{"compound": "amorphous InGaZnO4 (cooled at 3 K/ps)", "system": "O atom (bonded to 1 In, 2 Ga and 1 Zn at 1.86 to 2.56 Å), defect-free, quenched sample 3", "method": "r2SCAN", "remark": "such values missed their lab check; a learned potential made the glass", "electric quadrupole coupling constant C_Q of the O-17 nucleus [MHz]": -3.21, "asymmetry parameter η of the electric field gradient tensor": 0.86}